Simulation summary

B3PW91 run on SnGe4Se4Te in R3m, +1.5% biaxial strain in the (0001) plane finished: calculated smallest direct gap = 1.150 eV
HLE17 run on LaZrPO6 in P312 finished: calculated smallest direct gap = 2.489 eV
HSE06 run on RuIn3 in P4_2/mnm finished: calculated smallest direct gap = 1.093 eV
r2SCAN run on ordered In0.4Al0.6As0.6P0.4 in R3m finished: calculated smallest direct gap = 1.853 eV